Formula & System & Method & Remark & σ$_{ion}$ (total, electron impact, 50 eV) [Å²] & σ$_{ion}$ (total, electron impact, 70 eV) [Å²] & σ$_{ion}$ (total, electron impact, 100 eV) [Å²] & σ$_{ion}$ (total, electron impact, 200 eV) [Å²] & σ$_{ion}$ (total, electron impact, 500 eV) [Å²] & σ$_{ion}$ (total, electron impact, 1000 eV) [Å²] \\
\hline
gaseous WMe3 & name: trimethyltungsten & binary-encounter-Bethe (BEB) theory on G0W0 levels//ωB97X-D3(BJ) & not checked against measurements & 17.0 & 17.4 & 16.5 & 12.7 & 7.31 & 4.39 \\
gaseous Mn(MeCp)(CO)2 & name: dicarbonyl(methylcyclopentadienyl)manganese & binary-encounter-Bethe (BEB) theory on G0W0 levels//ωB97X-D3(BJ) & not checked against measurements; a ground state's spin is unsure & 23.1 & 24.9 & 24.8 & 20.5 & 12.6 & 7.75 \\
gaseous LuCl2 & name: lutetium dichloride & binary-encounter-Bethe (BEB) theory on G0W0 levels//ωB97X-D3(BJ) & not checked against measurements & 11.1 & 11.6 & 11.2 & 9.00 & 5.65 & 3.67 \\
gaseous Ca(allyl)2 & name: bis(allyl)calcium & binary-encounter-Bethe (BEB) theory on G0W0 levels//ωB97X-D3(BJ) & not checked against measurements & 20.1 & 20.6 & 19.5 & 14.9 & 8.48 & 5.08 \\
gaseous TaCl3Br & name: bromotrichlorotantalum & binary-encounter-Bethe (BEB) theory on G0W0 levels//ωB97X-D3(BJ) & not checked against measurements & 18.4 & 18.9 & 18.0 & 13.8 & 7.86 & 4.71 \\
gaseous Cu(allyl)2 & name: bis(allyl)copper & binary-encounter-Bethe (BEB) theory on G0W0 levels//ωB97X-D3(BJ) & not checked against measurements & 18.8 & 20.1 & 19.9 & 16.5 & 10.3 & 6.44 \\
gaseous ScCp2 & name: bis(cyclopentadienyl)scandium & binary-encounter-Bethe (BEB) theory on G0W0 levels//ωB97X-D3(BJ) & not checked against measurements & 28.3 & 29.4 & 28.3 & 22.1 & 12.8 & 7.76 \\
gaseous Mo(NtBu)2(OH) & name: bis(tert-butylimido)(hydroxo)molybdenum & binary-encounter-Bethe (BEB) theory on G0W0 levels//ωB97X-D3(BJ) & not checked against measurements & 33.8 & 35.7 & 34.8 & 27.7 & 16.3 & 9.86 \\
gaseous MnCp(CO)(NCMe) & name: (acetonitrile)(carbonyl)(cyclopentadienyl)manganese & binary-encounter-Bethe (BEB) theory on G0W0 levels//ωB97X-D3(BJ) & not checked against measurements; a ground state's spin is unsure & 26.0 & 27.8 & 27.4 & 22.5 & 13.6 & 8.37 \\
gaseous Bi(OH)2 & name: dihydroxobismuth & binary-encounter-Bethe (BEB) theory on G0W0 levels//ωB97X-D3(BJ) & not checked against measurements & 8.42 & 8.86 & 8.63 & 6.91 & 4.10 & 2.49 \\
gaseous CH2OMe & name: methoxymethyl radical & binary-encounter-Bethe (BEB) theory on G0W0 levels//ωB97X-D3(BJ) & not checked against measurements & 6.94 & 7.51 & 7.44 & 6.06 & 3.62 & 2.21 \\